DFT results

When trigonal ZrTaNb₄N₆ [#156] (under 15 GPa pressure) is calculated with PET-OMAD-S (machine-learned potential), the mean atomic volume is 10.2 Å³ per atom.

We ran DFT-PBE on rhombohedral ordered CdSe₀.₅Te₀.₅ [#160] and found that its lowest q = 0 optical phonon frequency ν_opt (minus sign if imaginary) is 31.37 cm-1.

When ZnO [P42/mnm] (+1% biaxial strain in the (001) plane, other dimensions held) is calculated with PW91, the strain energy is 1.746 meV per atom and the average in-plane stress (tensile positive) is 2.186 GPa.

We ran DFT-r2SCAN on tetragonal Nb₂MoRu₉ [#123] (biaxially strained by -4.5% in the (110) plane) and found that its density of states N(E) averaged over approximately EF ± 0.4 eV is 0.940 states/eV per atom, its strain energy is 120.7 meV per atom and its average in-plane stress (tensile positive) is -30.29 GPa.

When Ba3SrMo4O16 [P1] is calculated with DFT-r2SCAN, the longest Sr bond length in the first coordination shell is 2.689 Å.

When rhombohedral CaB₂PtO₆ [#148] is calculated with HSE06@PBE, the theoretical bandgap energy is 3.89 eV.

When trigonal Li₂CoNiO₄ [#164] is calculated with DFT-PBE, the density of states N(E) averaged over approximately EF ± 0.2 eV is 0.492 states/eV per atom, the electron spin polarization in an energy window around EF is 78.98 % and the maximum local spin moment is 0.781 μ_B.

We ran revPBE on Ge3Si2C [P3m1] (-1% biaxial strain in the (0001) plane) and found that its density of states N(E) averaged over approximately EF ± 0.2 eV is 0.085 states/eV per atom.